Task: estimate the B2GP-PLYP-D3(BJ)//ωB97X-D3(BJ) result for the polar dissociation of an isolated TeHI molecule to TeH⁺ and I⁻ by electron impact (remark: not checked against measurements).
Answer: thermochemical reaction threshold ΔE(0 K) 7.63 eV

Task: estimate the detailed balance with unit sticking on rev-vdW-DF2 result for TaF$_{5}$ adspecies on the Al termination of Al$_{3}$Ta(110) (remark: this method missed its lab check on binding energies).
Answer: log10(k$_{des}$/s⁻¹) at 200 °C -4.7, log10(k$_{des}$/s⁻¹) at 300 °C -0.7 and log10(k$_{des}$/s⁻¹) at 400 °C 2.0

Task: estimate the LAK on r²SCAN geometries result for an O atom (bonded to 2 In and 1 Ga at 1.83 to 2.13 Å) (the higher in coupling of 2 such) in low-density amorphous InGaZnO$_{4}$ (5.53 g/cm³) (quenched structure 6, no defects) (remark: such values missed their lab check; a learned potential made the glass).
Answer: ¹⁷O QCC (C_Q) 4.56 MHz

Task: estimate the DFT (PBEsol) result for the band of the rock of CH3 bonded to N (the 2nd highest in wavenumber of 3 such; 2 modes per cell) at the reacting site after the step Si-H* + HfCp(NMe2)3 → Si-Hf(C5H5)(NMe2)2* + HNMe2 on dimerized Si(100) slab (2×1 reconstruction, one terminal H per dimer atom) (simulation cell of 1.2 nm²) (remark: the product may have lower forms).
Answer: intensity-weighted band centre (harmonic) 1094 cm^-1

Q: What does DFT (r2SCAN) give for an In atom (with a share of the trapped electrons; neighbours O at 2.03, 2.04, 2.21 and 2.26 Å; nearest metal Zn at 3.10 Å; 2.18 Å from the defect) at an O vacancy (charge 0; the missing O was bonded to 4 In; nearest metals In at 1.5 Å, In at 2.1 Å, In at 2.2 Å, In at 2.6 Å and Zn at 3.7 Å) in amorphous In-Ga-Zn oxide (In:Ga:Zn = 5:1:6) (remark: a learned potential made the glass)?
A: The s-electron gain inside the atomic sphere vs. the same atom with no defect is 0.05.

Task: estimate the PBEsol + Landauer transport result for Co at the (11-22)[1-100] symmetric tilt grain boundary in hcp Ru (substituting for Ru, 1.06 solute atoms per nm²) (remark: the same calculation in r2SCAN missed its lab check on pure metals' clean boundaries; what a magnetic solute adds depends strongly on the functional; the functionals differ on the solute's moment; may not be converged; its magnetic state is unsure).
Answer: RA_doped − RA_clean 0.015 fΩ m², specific resistance 0.409 fΩ m², average reflection probability R 40.6 % and specific Landauer conductance (per unit area) 0.9933 ×10¹⁵ S/m²

Q: What does ωB97M-V without VV10//ωB97X-D3(BJ) give for gaseous IrO(OH)2 (name: dihydroxooxoiridium)?
A: The molecular dipole moment is 1.67 D.

Task: estimate the harmonic transition-state theory on optB88-vdW//rev-vdW-DF2 result for the reaction AlCpCl* → Al(Cp)* + Cl* on Al/Sc-terminated Al3Sc(111) (remark: the same calculation in rev-vdW-DF2 missed its lab check on barriers).
Answer: log10 of the forward rate coefficient in s⁻¹ at 200 °C 10.6, log10 of the forward rate coefficient in s⁻¹ at 300 °C 11.0, log10 of the forward rate coefficient in s⁻¹ at 400 °C 11.3 and log10 of the site-normalized backward rate constant in s⁻¹ at unit coverages, 300 °C 10.6